r²SCAN+rVV10 run on single platinum adatom on a suspended pristine graphene membrane, at the saddle point for penetration through the sheet (remark: the spin state depends on the k-mesh) finished: Hirshfeld spin moment of Pt = 0.11 μ_B, net magnetic moment (spin) = 0.95 μ_B